Calculated properties

According to DFT-HSE06, a N-for-C substitution (N_C) in Hf4C2SbTe (space group P-6m2, #187) (1/8 substitution) has a density of states within about 0.4 eV of the Fermi energy of 0.251 states/eV per atom.

According to TM, the (110) facet of Y2Pd2Cu3 intermetallic (space group C2/m, #12) (d_slab = 7.7 Å) has a density of states within about 0.2 eV of the Fermi energy of 0.588 states/eV per atom.

According to DFT-r2SCAN, the (010) surface of In2GaSb3 (space group Imm2) (13.5 Å film) has an electron affinity (EA) of 4.11 eV.

According to r²SCAN+SOC, the (11-20) facet of barium gallium silicide (Ba2Ga3Si) (space group P-6m2, #187) (d_slab = 8.6 Å) has a work function Φ of 3.09 eV.

At the DFT-PBEsol level, the (110) facet of Pt2Ni5Ga2 intermetallic (space group C2/m, #12) (d_slab = 10.1 Å) shows a work function Φ of 5.03 eV.

According to DFT-PBEsol, Mo substituting for Fe in NbFe2 (space group Fd-3m) (1 in 16) has an a of 6.737 Å, an average bond length at the dopant site (6 nearest neighbors) of 2.415 Å and a change in average atomic volume of 2.197 %.

According to DFT-r2SCAN, a Sb-for-S substitution (Sb_S) in Cu3VS3Se (space group R3m, #160) (1/12 substitution) has an a of 7.765 Å, a length of lattice vector c of 9.310 Å, an average bond length at the dopant site (4 nearest neighbors) of 2.558 Å and a change in average atomic volume of 1.794 %.

At the DFT-PBEsol level, a vanadium-for-Cd substitution in wurtz-stannite Cu2CdSiS4 (1/4 substitution) shows an energy of substitution of 0.83 eV.

According to PBEsol+DMFT, Cu substituting for Co (8-fold site) in FeCo3Al2 (space group P4/mmm) (1 in 12) has a maximum dynamically screened moment of a d shell in the paramagnetic state of 2.517 μ_B and a maximum instantaneous local moment of a d shell of 2.744 μ_B.

According to MACE-MPA-0 (machine-learned potential), a neutral vacant Ti site (Va_Ti) in TiAl intermetallic (space group I41/amd, #141) (36-atom host supercell, Ti-rich regime) has a defect formation enthalpy ΔH_f of 2.30 eV.

According to DFT (LDA), a LaRhNiSnAs(100) slab (space group P4/nmm, #129) (d_slab = 4.3 Å) has a work function Φ of 4.17 eV.

According to HISS, the (110) facet of Pt2Ni3Al5 intermetallic (space group P4/mmm, #123) (d_slab = 4.2 Å) (remark: doubtful: it includes the strain energy of another functional's geometry) has a surface energy σ of 1.63 J m⁻².